YAlN2 (Pna21), (010) facet, 3.5 Å film by HSE06 hybrid DFT => γ_surf 1.3 J m-2